First-principles data

* α-quartz germania, Vac_Ge center, spin-1/2 center with charge -3 and roughly C1 symmetry: r2SCAN on HSE06 geometries (remark: this charge is never the stable one) net unpaired spin on all germanium atoms combined -0.01 electrons, net unpaired spin on all oxygen atoms combined 1.01 electrons
* zinc-blende SiGe, Vac_Si–P_Si pair, ordered alloy, q = 0, S = 1/2, approximately C1 symmetry: PBEsol on HSE06 geometries (remark: the ground state is unsure) net unpaired spin on all germanium atoms combined 0.60 electrons, net unpaired spin on all phosphorus atoms combined 0.00 electrons, net unpaired spin on all silicon atoms combined 0.40 electrons
* alpha-quartz silicon dioxide (P3_221, No. 154), O_i–Ge_Si pair, spin-1/2 center with charge +1 and roughly C1 symmetry: DD-PBE0 on HSE06 geometries net unpaired spin on all germanium atoms combined 0.00 electrons, net unpaired spin on all oxygen atoms combined 1.01 electrons, net unpaired spin on all silicon atoms combined 0.00 electrons
* β-Si3N4 (P63/m), Ge on Si's site next to interstitial H, charge 0, spin 1/2, about Cs symmetry: r2SCAN on HSE06 geometries (remark: this charge is never the stable one) net unpaired spin on all germanium atoms combined 0.50 electrons, net unpaired spin on all hydrogen atoms combined 0.00 electrons, net unpaired spin on all nitrogen atoms combined 0.48 electrons, net unpaired spin on all silicon atoms combined 0.02 electrons